Computed values

| formula | space group | functional | result |
|---|---|---|---|
| trigonal NbVInC | P-3m1, trigonal | r2SCAN meta-GGA | C11 289 GPa; C12 74.4 GPa; C13 105 GPa; C33 266 GPa; C44 107 GPa; C14 -7.0 GPa |
| Sc3RuGa2AlGe2 | Amm2 | r2SCAN meta-GGA | C11 207 GPa; C12 79.5 GPa; C13 76.2 GPa; C22 187 GPa; C23 51.8 GPa; C33 188 GPa |
| orthorhombic ordered NiGe0.5Si0.5 | Pmc2_1, orthorhombic | r2SCAN meta-GGA | C11 216 GPa; C12 130 GPa; C13 159 GPa; C22 222 GPa; C23 105 GPa; C33 261 GPa |
| C9H13N4NdO9 | P-1 | r2SCAN+rVV10 | C44 25.7 GPa; C55 19.0 GPa; C66 23.6 GPa; C14 1.4 GPa; C15 7.0 GPa; C16 4.5 GPa |
| monoclinic ordered W0.75Mo0.25 | Cm, monoclinic | r2SCAN meta-GGA | C44 142 GPa; C55 139 GPa; C66 174 GPa; C15 0.1 GPa; C25 -0.2 GPa; C35 -0.1 GPa |
| orthorhombic Cs5BiO | Immm, orthorhombic | r2SCAN+rVV10 | C44 0.0 GPa; C55 6.0 GPa; C66 6.7 GPa |
| monoclinic TlZnInCl4 | P2_1/m, monoclinic | r2SCAN+rVV10 | C44 5.4 GPa; C55 7.1 GPa; C66 1.6 GPa; C15 -4.4 GPa; C25 0.6 GPa; C35 3.4 GPa |
| Y3Au2Ga3 | Cmcm | r2SCAN meta-GGA | C11 168 GPa; C12 62.4 GPa; C13 61.5 GPa; C22 159 GPa; C23 55.5 GPa; C33 140 GPa |